First-principles data

| compound | space group | case | functional | remark | result |
|---|---|---|---|---|---|
| BaB2O4 | R-3c | electrons | r²SCAN + SOC | - | Seebeck coefficient at 300 K (doping 1e+18 per cm³) -429 μV/K; Seebeck coefficient at 300 K (doping 1e+19 per cm³) -237 μV/K; Seebeck coefficient at 300 K (doping 1e+20 per cm³) -85 μV/K |
| rocksalt CaS | Fm-3m | at 300 kelvin | r²SCAN | - | frequency below which heat is carried (50%) 132 cm-1; frequency below which heat is carried (90%) 212 cm-1 |
| HoAu<sub>2</sub> | I4/mmm | - | r²SCAN | - | highest phonon energy 18 meV |
| Cs<sub>2</sub>Li<sub>2</sub>GeO<sub>4</sub> | P-1 | - | r²SCAN | - | electronic permittivity 2.97; ionic permittivity 6.21; refractive index 1.72; birefringence 0.026; reflectance below the gap 0.071; electronic polarisability 14.3 Å³ per formula unit |
| Sr<sub>2</sub>AuF<sub>6</sub> | Cmce | at 300 kelvin | r²SCAN | - | frequency below which heat is carried in 100 nm grains (50%) 52 cm-1; frequency below which heat is carried in 100 nm grains (90%) 201 cm-1 |
| MgZn3S4 | P-43m | - | r²SCAN | - | isochoric specific heat at 298 K 0.512 J/(g K) |
| La<sub>3</sub>Ga<sub>5</sub>SiO<sub>14</sub> | P3 | - | r²SCAN | signs depend on the cell's orientation | ions' part of the Pockels coefficient (r13) 6.46 pm/V; ions' part of the Pockels coefficient (r33) 5.99 pm/V; ions' part of the Pockels coefficient (r11) 2.74 pm/V; ions' part of the Pockels coefficient (r41) -1.68 pm/V; ions' part of the Pockels coefficient (r22) 1.31 pm/V; ions' part of the Pockels coefficient (r51) 0.29 pm/V |
| ordered Cs<sub>2.5</sub>Na<sub>0.5</sub>Bi | P6<sub>3</sub>/mmc | - | r²SCAN+rVV10 | - | formation energy -0.5 eV/atom |
| Zn<sub>2</sub>GaO<sub>2</sub>N | Cmc2<sub>1</sub> | p-type carriers | HSE06 + SOC | - | Seebeck coefficient at 900 K (doping 1e+18 per cm³) 804 μV/K; Seebeck coefficient at 900 K (doping 1e+19 per cm³) 606 μV/K; Seebeck coefficient at 900 K (doping 1e+20 per cm³) 409 μV/K; Seebeck coefficient at 900 K (doping 1e+21 per cm³) 224 μV/K |
| I-Cu<sub>2</sub>WS<sub>4</sub> | I-42m | - | r²SCAN+rVV10 | - | mean phonon frequency (Cu) 145 cm-1; mean phonon frequency (W) 170 cm-1; mean phonon frequency (S) 278 cm-1 |
| V<sub>2</sub>Si<sub>2</sub>O<sub>7</sub> | P-1 | - | r²SCAN+U | - | highest phonon frequency 1280 cm-1; highest longitudinal phonon frequency at gamma 1279 cm-1; mean phonon frequency 485 cm-1; Debye temperature of the mean phonon frequency 931 K; widest phonon gap 173 cm-1; zero point energy 90.2 meV/atom |
| YScV2O8 | I-4m2 | - | r²SCAN | - | mean phonon frequency (Y) 194 cm-1; mean phonon frequency (Sc) 213 cm-1; mean phonon frequency (V) 429 cm-1; mean phonon frequency (O) 431 cm-1 |